First-principles data

Li2CdFeF6 (space group P1, triclinic) / HSE06 hybrid DFT / sizes of the largest moments within atomic spheres (Fe) 3.44 μB